compound; symmetry; system; theory; remark; result; observed
Ba2N2At(010); C2/c; 8.8 Å thick; HISS; doubtful: it includes the strain energy of another functional's geometry; surface energy 0.29 J/m2; -
VCr5; Cmmm; -; PBEsol; -; elastic Debye temperature 595.4 K; -
Ca6S5; C2/m; N substituting for S (site 3 of 3), 1 in 15; HSE06; doubtful: it includes the strain energy of another functional's geometry; substitution energy 3.15 eV; -
NiSi2P3; Imm2; (100) surface, 7.0 Å film; r2SCAN+rVV10; doubtful: the gap is so narrow that the bands may be crossed or inverted; calculated band gap 0.10 eV; -
Ir6VTi5(001); Immm; 12.1 Å thick; PET-OMat-S (machine-learned potential); -; surface energy 2.40 J/m2; -
monoclinic WNiO4; -; substitutional Cu on the Ni site, 1 in every 4 substituted; PBEsol; -; substitution energy 0.62 eV; -
Ti3Au4Al; I4/mmm; (100) surface, 6.6 Å film; PET-OMat-S (machine-learned potential); -; surface energy 1.31 J/m2; -
ordered Cd0.75Hg0.25Te; Amm2; -; HSE06; -; "calculated widest gap near the Fermi level 0.965 eV; calculated gap between filled and empty levels 0.965 eV"; Cd0.75Hg0.25Te (alloy, F-43m): optical gap = 1.15 eV (film, electrodeposited as x = 0.72, annealed at 300 C with Hg loss, optical absorption)
Ir3Ta2Mg2; R-3m; neutral antisite Ta on the Mg sublattice, relative to the pure elements, supercell of 28 atoms; r2SCAN; -; defect formation energy 0.59 eV; -
Mo2Nb6Hf; -; (001)-oriented film, film thickness ~9 Å, plane indexed on the ordered lattice, Ti replacing the outermost Nb atoms; MS-B86bl; -; density of states within about 0.2 eV of the Fermi level 0.972 states/eV per atom; -
ordered CoSbTe0.5S0.5; P2_1; -; r2SCAN; -; energy of formation -0.23 eV/atom; -
ordered TaWS1.5Se2.5; P3m1; neutral antisite S on the W sublattice (site 2 of 2), relative to the pure elements, supercell of 36 atoms; r2SCAN+rVV10; -; defect formation energy 4.67 eV; -